Computed values

* InGa4AlN6 (No. 156): DFT-PBEsol formation enthalpy -0.59 eV per atom
* TaNb2Au6In3 (No. 65): DFT-PBEsol formation enthalpy -0.14 eV per atom